Formula, Space group, Case, Functional, Remark, Result
CaMg2As2, P-3m1, -, M11, -, calculated band gap 6.14 eV
Ti3Y, No. 194, -, HISS, -, electronic density of states near the Fermi level (within about 0.2 eV) 0.746 states/eV per atom
Ag3AlSn2Sr6, No. 5, +2% [001] uniaxial strain, HSE, -, calculated band gap 0.00 eV
MgPb2SnSe4, C2/m, at 3 GPa, HSE, -, calculated band gap 0.54 eV
AuBiCa2, No. 225, (001) in-plane biaxial strain of -2.25%, DFT-LDA, -, calculated band gap 0.00 eV
In6PSb5, No. 21, shear strain of +2.25% between the [100] and [010] directions, PET-MAD-S 1.6+D3(BJ) (machine-learned potential), -, E(ε) − E(0) 1.442 meV/atom; shear stress 0.639 GPa
BeS4Zn3, No. 160, -, AM05+U, -, calculated band gap 2.89 eV
ordered Sc0.2Ga0.8N, No. 87, -, M05-2X, -, calculated band gap 6.05 eV
In2SY2, No. 166, (0001) in-plane biaxial strain of -1%, r2SCAN+D3(BJ), -, electronic density of states near the Fermi level (within about 0.2 eV) 0.561 states/eV per atom; E(ε) − E(0) 1.486 meV/atom; ⟨σ_∥⟩ (tension positive) -0.941 GPa
Mg2Zn2S3Te, Amm2, -, GGA-PBEsol, -, bulk modulus B_0 57 GPa
HgMgS4Zn2, No. 160, (0001) in-plane biaxial strain of +2.4%, r²SCAN, without LO-TO splitting, highest Γ-point phonon frequency 371 1/cm
Al2GaIn2N5, No. 166, -, MACE-MPA-0 (machine-learned potential), -, C44 100.9 GPa; Poisson's ratio (Hill) 0.279; longitudinal wave speed c_L in a polycrystal 7.245 km s⁻¹; transverse acoustic velocity v_T in polycrystalline form 4.015 km s⁻¹; Debye temperature from elastic constants 607.5 K
La2Ge2Se, R-3m, +2.25% shear strain between [0001] and [11-20], r²SCAN, -, lowest optical-branch frequency at the BZ center (negative for an imaginary mode) 85.29 1/cm
Cu3N, No. 182, -, PET-OMat-S (machine-learned potential), -, lowest optical-branch frequency at the BZ center (negative for an imaginary mode) 48.27 1/cm
HfCrPt4, Pmmm, -, PET-OMat-S (machine-learned potential), not the ground state, formation energy per atom -0.60 eV per atom
RbLiCdO2, C2/m, -, r²SCAN, -, shortest Li–neighbor distance in the first coordination shell 1.963 angstrom; maximum first-shell Li–neighbour separation r_max 2.124 angstrom
CuRhRuTa, No. 47, -, r²SCAN, -, formation energy per atom -0.32 eV per atom
Br5CsMgRb2, No. 71, "+1.5% (100) biaxial strain, out-of-plane dimension fixed", GGA-PBEsol, -, lowest optical-branch frequency at the BZ center (negative for an imaginary mode) 31.46 1/cm; average ε_∞ 2.841; direction-averaged n(0) 1.685
HfNiPtZn, No. 216, "+2% (111) biaxial strain, out-of-plane dimension fixed", HSE, without LO-TO splitting, highest Γ-point phonon frequency 161 1/cm
BaFNSr, No. 160, -, PET-MAD-S 1.6 (machine-learned potential), -, lowest optical-branch frequency at the BZ center (negative for an imaginary mode) 82.87 1/cm
Al3As2Sb, No. 44, -, r²SCAN, -, lowest optical-branch frequency at the BZ center (negative for an imaginary mode) 81.54 1/cm; Tr(κ_L)/3 at room temperature 48.89 W/m-K; mean κ_lat of the monoisotopic crystal at room temperature 50.01 W/m-K
BiBr2I4Na2Tl, No. 1, -, GGA-PBEsol, -, ε_s 12.9
GeKMg3P4Rb, No. 3, -, DD-r2SCANH, -, calculated band gap 2.03 eV
ClInS2Sr, No. 12, -, r²SCAN, -, formation energy per atom -1.59 eV per atom